| Formula | Symmetry | Theory | Result |
|---|---|---|---|
| Ba2ZnSn7 | P-4m2, #115 | r2SCAN | N(EF) including spin-orbit coupling 0.41 per eV per atom |
| Y5Pd2Sn | I4/mcm, #140 | r2SCAN | N(EF) including spin-orbit coupling 0.89 per eV per atom |
| HfTi2Rh | P4/mmm, #123 | r2SCAN | N(EF) including spin-orbit coupling 1.05 per eV per atom; cohesive energy Ec including the spin-orbit interaction 5.57 eV per atom |
| SnGe2Te3 | P-3m1 | r²SCAN+rVV10 | N(EF) including spin-orbit coupling 0.002 per eV per atom |
| PbCeCuS4 | P21/m, #11 | r2SCAN | N(EF) including spin-orbit coupling 0.67 per eV per atom |
| Fe2NiPt6 | Fmmm, #69 | r2SCAN | N(EF) including spin-orbit coupling 0.47 per eV per atom; cohesive energy Ec including the spin-orbit interaction 5.23 eV per atom |
| Sr2Au6SnSi | Pmmn | r2SCAN | N(EF) including spin-orbit coupling 0.35 per eV per atom |
| Ba2UTiS6 | C2/m, #12 | r²SCAN+rVV10 | N(EF) including spin-orbit coupling 0.40 per eV per atom |
| ZrTiW | Imma, #74 | r2SCAN | N(EF) including spin-orbit coupling 1.16 per eV per atom; cohesive energy Ec including the spin-orbit interaction 5.92 eV per atom |
| ScPt5Ga | P4/mmm, #123 | r2SCAN | N(EF) including spin-orbit coupling 0.57 per eV per atom |
| Cs3PtP2 | C2/c, #15 | r²SCAN+rVV10 | N(EF) including spin-orbit coupling 0.13 per eV per atom |
| La6Pt2AsSe3 | C2/m, #12 | r²SCAN+rVV10 | N(EF) including spin-orbit coupling 0.70 per eV per atom |
| PdPtP | Pnma, #62 | r2SCAN | N(EF) including spin-orbit coupling 0.33 per eV per atom |
| BaAu5In | R-3m | r2SCAN | N(EF) including spin-orbit coupling 0.31 per eV per atom |
| Mg5Au6Sn | Cmmm, #65 | r2SCAN | N(EF) including spin-orbit coupling 0.27 per eV per atom |
| Cs2ScW3O12 | R-3m, #166 | r2SCAN | N(EF) including spin-orbit coupling 0.43 per eV per atom |